DFT results

Within LDA, a 2D sheet of SnSSe in C2/m (1 layer) is found to have a calculated smallest direct gap of 0.816 eV.
A slab model of the (110) surface of Mg2Pb (about 10 Å thick, with Sn for the outermost Pb) was studied in PBE, where its mean distance to the nearest neighbour equals 2.940 Å, its height between the outermost atoms equals 7.492 Å and its distance from a replaced site to the nearest atom of the rest of the film equals 2.911 Å.
Within optB86b-vdW, a Ru2Si(001) slab in Pnma (11.1 Å film) is found to have a density of states within about 0.2 eV of the Fermi level of 0.846 states/eV per atom.
Within PBEsol, SnGeSiN4 in Cc is found to have a mean electron mass of 0.22 m_e.
A neutral O interstitial in LaYO3 in P3m1 (30-atom cell, from the pure elements) was studied in PW91 (remark: doubtful: it includes the strain energy of another functional's geometry), where its defect formation energy equals 0.79 eV.
AlIn5Ga2Te3Se5 in Pm was studied in r2SCAN+D3(BJ), where its mean electron mass equals 0.15 m_e.
Ta3SiC4 in P-43m was studied in PBEsol, where its density of states within about 0.4 eV of the Fermi level equals 0.539 states/eV per atom.
Sc4MgZnS8 in F-43m was studied in PET-OMAD-S (machine-learned potential), where its shear modulus (Hill average) equals 29.96 GPa, its Young's modulus (Hill average) equals 79.38 GPa, its highest zone-centre vibration of the computed cell equals 366.6 cm⁻¹ and its energy of mixing from Sc2ZnS4 and Sc2MgS4 in the Fd-3m structure equals 2.197 meV/atom.
MgPb in Pmma was studied in PBEsol, where its mean Fermi velocity equals 11.37 10⁵ m/s.
Within PBEsol, SnSi2Ge3 in P3m1 is found to have a lowest optical phonon at the zone centre (negative if imaginary) of 50.67 cm⁻¹.
Within r2SCAN, an Al dopant on a Hg site (Al_{Hg}) in Hg2ZnTe3 in C2 (1 in 8) is found to have a mean distance from the doped site to its 2 nearest neighbours of 2.664 Å and a change in volume per atom of -0.625 %.
Within B3LYP, a neutral vacant Al site (Va_{Al}) in ScAlB2N4 in Pm (32-atom cell) (remark: doubtful: the moment doesn't fit the electron count, so bands are partly filled on this k-mesh) is found to have a calculated widest gap near the Fermi level of 1.708 eV, a calculated gap between filled and empty levels of 0.000 eV, a net spin moment of the cell of 2.25 μB and a largest spin moment on one atom of 0.371 μB.
spinel FeIn2S4 was studied in r2SCAN, where its density of states within about 0.4 eV of the Fermi level equals 0.333 states/eV per atom, its spin polarisation near the Fermi level equals -99.97 % and its largest spin moment on one atom equals 3.436 μB.
an Y2Si3N4O3 melilite(100) slab (7.6 Å film) was studied in r2SCAN, where its calculated band gap equals 1.76 eV.
a hexagonal diamond Si(0001) slab in P6_3/mmc (9.5 Å film, hydrogen-capped) was studied in PBE, where its calculated smallest direct gap equals 1.406 eV. When bulk Si (Fd-3m) is measured, the smallest direct gap is 3.4 eV (298 K, at Γ).
The (100) surface of YAlO3 in Pnma (8.0 Å film) was studied in LDA (remark: doubtful: it includes the strain energy of another functional's geometry), where its surface energy equals 1.96 J/m2.